formula; space group; system; functional; formation enthalpy [eV]
Zn2SnGeO6; R3; neutral Ge vacancy, 40-atom cell, from the pure elements; MACE-MPA-0 (machine-learned potential); 9.21